Simulation summary

| Formula | Space group | Case | Functional | Minimum Ru-Cu distance [Å] | Offset Δr(Ru) from the lattice site [Å] |
|---|---|---|---|---|---|
| copper | Fm-3m | Al-Ru pair (Al on Cu's site and Ru on Cu's site), 108-site supercell, 4.41 Å apart, on lattice sites 4.37 Å apart, sharing 2 host neighbours | r2SCAN | 2.55 | 0.01 |